First-principles data

## Sc8Zr2ZnHg [I4/mmm], +2% uniaxial strain along [110]
DFT-LDA results
volume: 21.2 Å³ per atom

## Mo4ZnGaC2 [P-6m2]
r2SCAN meta-GGA results
volume: 13.2 Å³ per atom

## MgCdSSe [P3m1], at 3 gigapascals
HSE06@PBE results
calculated lowest direct band-gap energy E<sub>dir</sub>: 2.838 eV

## ZrNiAl-type LaPdSn, under uniaxial strain of +4.5% in the [11-20] direction, other dimensions fixed
DFT (PBEsol) results
wavenumber of the lowest-lying optical phonon at the Brillouin zone centre (negative if imaginary): 67.84 cm-1